First-principles data

Calculations on Sb on Hf's site in HfZrO4 (Pc) (net spin 0 μB at charge -3 and 1 μB at charge -4, in a metastable form at charge -4) with HISS (remark: one charge is never the lowest (negative U); the same atoms are lower as another defect; such values missed their lab check) yield a vertical excitation energy from the defect level to the CBM, initial charge state -4 of 1.91 eV.